Calculations on HfSrF₆ (Fm3̄m) with GGA-PBEsol (remark: doubtful) yield a hole effective mass mh* harmonically averaged over directions of 5.922 m_e.
Calculations on ZnHgSSe (R3m) ((0001) in-plane biaxial strain of -1.5%) with r²SCAN yield an ε⊥ (normal to the (0001) plane) of 1.146 %.
Calculations on ZnMgTlBO₃Br₂ (R3) with mBEEF yield a ΔEf of -2.0 eV atom⁻¹.
With r²SCAN, we obtain for BaSiClF₅ (I4mm) an average high-frequency dielectric constant of 1.937, a zero-frequency electronic refractive index (directional average) of 1.392 and a birefringence n∥ − n⊥ relative to the optic axis of 0.064.